DFT results

At the DFT (r2SCAN) level, Li$_{3}$Ga$_{7}$N$_{8}$ [Pmc2$_{1}$] shows a formation enthalpy of -0.6 eV atom⁻¹. According to DFT (r2SCAN), Pt$_{8}$Ge$_{5}$As$_{3}$Se$_{8}$ [P1] has a formation enthalpy of -0.5 eV atom⁻¹. At the r2SCAN+rVV10 level, Cs$_{7}$Zn$_{12}$InSe$_{16}$ [P1] shows a formation enthalpy of -1.0 eV atom⁻¹. According to DFT (r2SCAN), Ti6PdAu [Pm-3] has a formation enthalpy of -0.4 eV atom⁻¹. According to DFT (r2SCAN), Ga$_{3}$Zr$_{8}$Si$_{5}$Te$_{8}$ [P$\bar{4}$m2] has a formation enthalpy of -0.8 eV atom⁻¹. According to r2SCAN+D4, Ra$_{2}$PO$_{2}$N$_{2}$H [P2$_{1}$2$_{1}$2$_{1}$] has a formation enthalpy of -1.8 eV atom⁻¹. According to DFT (r2SCAN), Nb$_{7}$Sb [I4/mmm] has a formation enthalpy of -0.1 eV atom⁻¹. At the r2SCAN+rVV10 level, copper(I) tetracyanoborate (CuBC$_{4}$N$_{4}$) [P$\bar{4}$3m] shows a formation enthalpy of 0.2 eV atom⁻¹. According to DFT (r2SCAN), CsLaIr$_{4}$Ge$_{2}$Si$_{2}$ [P4mm] has a formation enthalpy of -0.6 eV atom⁻¹. At the DFT (r2SCAN) level, RhPdBi$_{6}$ [Pmmn] shows a formation enthalpy of -0.1 eV atom⁻¹. According to DFT (LDA), Hf$_{2}$TaOs$_{4}$In [P4/mmm] has a formation enthalpy of -0.3 eV atom⁻¹. According to DFT (r2SCAN), Sc$_{2}$VRe$_{3}$ [R$\bar{3}$m] (spin-unpolarized) has a formation enthalpy of -0.3 eV atom⁻¹. At the DFT (r2SCAN) level, Be$_{2}$Si$_{5}$O$_{12}$ [C2] shows a formation enthalpy of -3.0 eV atom⁻¹. At the DFT (r2SCAN) level, HfAl$_{12}$ [P6$_{3}$/m] shows a formation enthalpy of 0.0 eV atom⁻¹. At the DFT-PBEsol level, Nb4VS4 [C2/m] shows a formation enthalpy of -1.0 eV atom⁻¹. According to DFT (r2SCAN), Si$_{5}$P$_{3}$H [R3m] has a formation enthalpy of -0.1 eV atom⁻¹.